Simulation summary

Q: What does DFT-r2SCAN give for Pca2₁ ZrO₂ with La on 12.5% and Ta on 12.5% of the cation sites (zero pressure, one Zr₂₄La₄Ta₄O₆₄ SQS) (remark: not checked against measurements; the polar phase is strongly distorted; uncertain, as one strain is very soft)?
A: The VRH bulk modulus is 137 GPa and the GH is 47 GPa.